HSE06 predicts that the Ge-vacancy pair (Ge(Si)–V(C)) in 4H-carborundum (P6_3mc) (at the hexagonal Si site and the quasi-cubic C site, total magnetic moment 0 μB (charge 0) and 1 μB (charge -1), metastable state of charge -1) (remark: from an extrapolated curve; such barriers missed their lab check, and real ones can be far lower) has a classical hole capture barrier at charge -1 from the configuration coordinate diagram of 2.22 eV. HISS gives the C-C pair (C(Ge)–C(Ge)) in diamond-cubic germanium (spin magnetic moments of 1 and 0 μB in charge states -1 and -2, respectively) (remark: the spin is unsure; the pair isn't bound at some charges; from an extrapolated curve; such barriers missed their lab check, and real ones can be far lower) a classical hole capture barrier at charge -2 from the configuration coordinate diagram of 1.02 eV. HSE06 predicts that a vacancy on the La sublattice (V(La)) in rhombohedral lanthanum aluminium oxide (R-3c) (spin magnetic moments of 1 and 0 μB in charge states -2 and -3, respectively) (remark: from an extrapolated curve; such barriers missed their lab check, and real ones can be far lower) has a classical hole capture barrier at charge -3 from the configuration coordinate diagram of 0.02 eV and a Marcus barrier for valence-band hole capture by the -3 charge state of 0.03 eV. DD-r²SCAN gives the La-Cu pair (La(Hf)–Cu(i)) in m-hafnium(IV) oxide (N↑ − N↓ equivalent to 0 μB at q = +2 and 1 μB at q = +1, higher-lying local minimum at q = +1) (remark: the host also self-traps holes; such barriers missed their lab check, and real ones can be far lower) a classical hole capture barrier at charge +1 from the configuration coordinate diagram of 0.01 eV and a Marcus barrier for valence-band hole capture by the +1 charge state of 0.01 eV. DD-r²SCAN gives Hf-site Fe (Fe(Hf)) in ordered Hf0.5Zr0.5O2 (Pc) (N↑ − N↓ equivalent to 4 μB at q = +2 and 5 μB at q = +1, higher-lying local minimum at q = +1) (remark: the same atoms are lower as another defect; a lower electronic state was found; the carrier changes its orbital on the way; the host also self-traps holes; from an extrapolated curve; such barriers missed their lab check, and real ones can be far lower) a classical hole capture barrier at charge +1 from the configuration coordinate diagram of 0.03 eV and a Marcus barrier for valence-band hole capture by the +1 charge state of 0.06 eV. HISS gives F on O's site next to a vacancy of Ga in β-Ga2O3 (C2/m) (on the Ga site with 4 O neighbours at a mean 1.84 Å and the O site with 3 Ga neighbours at a mean 1.91 Å, net spin 3 μB at charge +1 and 2 μB at charge 0, in a metastable form at charge +1) (remark: the carrier changes its orbital on the way; from an extrapolated curve; such barriers missed their lab check, and real ones can be far lower) a classical thermal barrier for electron capture from the 1D configuration-coordinate model, starting charge state +1 of 1.62 eV. DD-r²SCAN gives O-site As (As(O)) in alpha-aluminum(III) oxide (R-3c) (spin magnetic moments of 0 and 1 μB in charge states +1 and 0, respectively) (remark: a lower electronic state was found; one vibration describes it poorly; such barriers missed their lab check, and real ones can be far lower) a classical thermal barrier for electron capture from the 1D configuration-coordinate model, starting charge state +1 of 1.45 eV and a Marcus barrier for electron capture in charge state +1 of 1.05 eV. HSE06 predicts that the Sn-vacancy pair (Sn(Ga)–V(Ga)) in InGaZnO4 (indium gallium zinc oxide) (P2/m) (cation-ordered structure, total magnetic moment 1 μB for q = -1 and 0 μB for q = -2) (remark: one charge is never the lowest (negative U); the carrier changes its orbital on the way; from an extrapolated curve; such barriers missed their lab check, and real ones can be far lower) has a classical hole capture barrier at charge -2 from the configuration coordinate diagram of 0.09 eV. DD-r²SCAN predicts that Ga-site vanadium in zinc-blende gallium(III) antimonide (spin magnetic moments of 2 and 3 μB in charge states 0 and -1, respectively) (remark: such barriers missed their lab check, and real ones can be far lower) has a classical thermal barrier for electron capture from the 1D configuration-coordinate model, starting charge state 0 of 0.00 eV, a Marcus barrier for electron capture in charge state 0 of 0.00 eV, a classical hole capture barrier at charge -1 from the configuration coordinate diagram of 0.47 eV and a Marcus barrier for valence-band hole capture by the -1 charge state of 0.39 eV. r²SCAN predicts that a vacancy on the Te sublattice (V(Te)) in cubic cadmium(II) telluride (spin magnetic moments of 1 and 0 μB in charge states +1 and 0, respectively) (remark: one charge is never the lowest (negative U); one vibration describes it poorly; such barriers missed their lab check, and real ones can be far lower) has a classical thermal barrier for electron capture from the 1D configuration-coordinate model, starting charge state +1 of 0.05 eV. HSE06 predicts that the vacancy-vacancy pair (V(N)–V(Si)) in beta-trisilicon tetranitride (N site with Si coordination number 3 and average bond distance 1.74 Å, supercell moment 0 μB for charge -1, 1 μB for charge -2, metastable atomic arrangement for charge -2) (remark: a lower electronic state was found; one charge is never the lowest (negative U); the carrier moves to other atoms on the way, and a lower barrier may exist; one vibration describes it poorly; such barriers missed their lab check, and real ones can be far lower) has a classical thermal barrier for electron capture from the 1D configuration-coordinate model, starting charge state -1 of 0.00 eV and a Marcus barrier for electron capture in charge state -1 of 0.01 eV. DD-r²SCAN gives Ge-site Mo (Mo(Ge)) in rutile germanium(IV) oxide (spin magnetic moments of 0 and 1 μB in charge states +2 and +1, respectively) (remark: such barriers missed their lab check, and real ones can be far lower) a classical thermal barrier for electron capture from the 1D configuration-coordinate model, starting charge state +2 of 1.54 eV, a Marcus barrier for electron capture in charge state +2 of 1.98 eV, a classical hole capture barrier at charge +1 from the configuration coordinate diagram of 0.02 eV and a Marcus barrier for valence-band hole capture by the +1 charge state of 0.00 eV.